First-principles data

Q: What does HSE06//r²SCAN+rVV10 give for the removal of one surface atom as CCl4(g) on 4H-SiC(0001) with a full H monolayer on the surface Si atoms, after 9.2 nm⁻² of the H have been replaced by Cl (surface area of 0.98 nm² per cell) (remark: not checked against measurements; a rebuilt layer, which a real surface needn't reach; an upper bound; on the hexagonally stacked one of this polytype's two terraces)?
A: The lowest removal energy found among the sites, with any ligands supplied by the surface is 11.99 eV.

Task: estimate the RPBE//r²SCAN+rVV10 result for the removal of one surface atom as GeHF(g) on Ge(110) terminated with 1 ML H (one per top Ge atom) and loaded with 0.7 HF/nm² (surface area of 1.36 nm² per cell) (remark: not checked against measurements; a rebuilt layer, which a real surface needn't reach; an upper bound).
Answer: lowest removal energy found among the sites, with any ligands supplied by the surface 2.29 eV